DFT results

1. Al4ZrHf7 (Cm): BEEF-vdW cell volume per atom 20.5 Å³ per atom
2. Ga2Sr3Se6 (I4/mmm): DFT-LDA formation energy per atom -1.25 eV per atom
3. LuNaK2F6 (I4/m): r²SCAN+SOC formation energy per atom -3.56 eV per atom
4. GaInS2 (R3m), -1% uniaxial strain along [0001]: r²SCAN+D3(BJ) calculated Eg (direct) 1.468 eV
5. MoAgNi2 (I-4m2), on the lattice of MoRuNi2: AM05 DOS within ~0.2 eV of EF 1.053 states/eV per atom, average band velocity magnitude at EF 2.291 10⁵ m/s, maximum atom-resolved spin moment 0.000 μ_B
6. MnK2Cl5Br (I4mm): optB88-vdW+U+SOC net magnetic moment μ 0.33 μ_B/atom
7. Pt3CoCa2 (C2/m): PET-OMat-S (machine-learned potential) K0 114 GPa
8. A15 chromium: r²SCAN+rVV10 DOS within ~0.4 eV of EF 0.715 states/eV per atom
9. ScNbS4 (P2/c): OFR2 calculated band gap 0.54 eV
10. Mg2Pd (I4/mcm): r²SCAN room-temperature resistivity 9.0 μΩ·cm
11. SnGe2Se6 (C2/c): OFR2 (remark: doubtful: it includes the strain energy of another functional's geometry) formation energy per atom -0.24 eV per atom
12. In2SrI4 (C2/m), -2.4% biaxial strain in the (010) plane: r²SCAN+rVV10 cell volume per atom 40.6 Å³ per atom
13. hcp Fe (P63/mmc), +0.75% biaxial strain in the (11-20) plane: PET-OMat-S (machine-learned potential) (remark: without LO-TO splitting) highest phonon wavenumber at q = 0 (without LO–TO splitting) 266 1/cm
14. HfSi2GeO8 (Cmm2): r²SCAN εs 26.1
15. ZnCdMg2Se2S2 (C2): PBEsol+D3 (remark: doubtful: it includes the strain energy of another functional's geometry) energy relative to the composition-weighted average of Mg2CdZnSe4 and Mg2CdZnS4 in their I-42m forms 3.105 meV per atom
16. CsBr2 (C2/m): evGW0@r²SCAN calculated band gap 4.29 eV